DFT results

an intermediate of the gas-phase ligand exchange IrF6 + In(CH3)3 → Ir(CH3)F5 + In(CH3)2F, quartet, whose only reacting bonds are the old Ir-F and the new In-F | ωB97X-D3(BJ) | r(Ir–F) of the scissile bond 1.97 Å | MBO(Ir–F) for the bond broken during the reaction 0.53 | r(In–C) of the scissile bond 4.47 Å | MBO(In–C) for the bond broken during the reaction 0.00 | Ir-C bond distance (bond that forms during the reaction) 4.44 Å | Ir-C MBO (bond formed on reaction) 0.00
metathesis reaction Ir(CH₃)₃F₃ + Al(CH₃)₃ → Ir(CH₃)₄F₂ + Al(CH₃)₂F in the gas phase | ωB97X-D3(BJ) | reacting Ir-F bond length in reactant 1 1.91 Å | Mayer bond order (MBO) of the reactive Ir–F bond in the first reactant 0.80 | Hirshfeld charge q_Ir in reactant 1 0.53 e | separation between the Al and C atoms of the second reactant's reacting bond 1.96 Å | MBO of the reacting Al–C bond in reactant 2 1.05 | Hirshfeld atomic charge q(Al) in the second reactant 0.59 e